DFT results

Calculations on a neutral As_Ga center (site 2 of 6) in Ga6AlP4As3 [Imm2] (28-atom cell, from the pure elements) with r²SCAN yield a formation energy of 2.70 eV.
With r2SCAN+rVV10, we obtain for Fe substituting for W (next to 2 Ge and 8 Si) in WMoGeSi3 [P4/mmm] (1 in 8) a density of states N(E) averaged over approximately EF ± 0.4 eV of 0.127 states/eV per atom, a spin polarisation near the Fermi level of 12.15 %, a total spin moment ms of the cell of 1.993 Bohr magnetons and a largest local magnetic moment (spin contribution) of 2.039 Bohr magnetons.